Computed values

formula & system & functional & result \\
\hline
transition state for the protolysis reaction IrCl3 + (CH3)3CNH2 → Ir((CH3)3CNH)Cl2 + HCl in the gas phase & on the triplet surface & ωB97X-D3(BJ) & length of the breaking Ir–Cl bond 2.53 Å; Mayer bond index of the breaking Ir···Cl bond 0.38; length of the breaking H–N bond 1.86 Å; Mayer bond index of the breaking H···N bond 0.09; bond-forming Ir···N distance 1.93 Å; Mayer bond order between the bond-forming Ir and N atoms 1.01 \\
an intermediate of the gas-phase ligand exchange IrCl(CO)3 + SiH(CH3)3 → IrH(CO)3 + SiCl(CH3)3 & singlet, whose only reacting bonds are the old Ir-Cl and the new Ir-H & ωB97X-D3(BJ) & scissile Ir–Cl bond distance 2.39 Å; bond order (Mayer) of the Ir–Cl bond broken on going from reactants to products 0.67; scissile Si–H bond distance 2.66 Å; bond order (Mayer) of the Si–H bond broken on going from reactants to products 0.09; separation of the iridium and hydrogen atoms between which the reaction forms a bond 1.61 Å; bond order (Mayer) of the Ir–H bond formed on going from reactants to products 0.77 \\
IrCl(CO)$_{3}$ + Si$_{2}$Cl$_{6}$ → Ir(SiCl$_{3}$)(CO)$_{3}$ + SiCl$_{4}$ (silylation, gas phase) & - & ωB97X-D3(BJ) & R_Ir–Cl (reacting bond in reactant 1) 2.33 Å; BO_Mayer(Ir–Cl) of the reacting bond in reactant 1 0.75; q$_{Hirshfeld}$(Ir) in the first reactant 0.00 e; Si–Si distance of the second reactant's reacting bond 2.31 Å; order of the reacting silicon-silicon bond in the second reactant from Mayer analysis 0.90; reaction-site Si charge in the second reactant from Hirshfeld population analysis 0.24 e \\